When interstitial selenium (Se_i) in Y5SnTe5 (space group C2/m) is calculated with r²SCAN+rVV10, the M_tot(host cell + one Se atom) − M_tot(host cell) is 0.00 μ_B.

When interstitial Se in Sc3ZrN3 (space group I-43m) is calculated with r²SCAN, the M_tot(host cell + one Se atom) − M_tot(host cell) is 0.00 μ_B.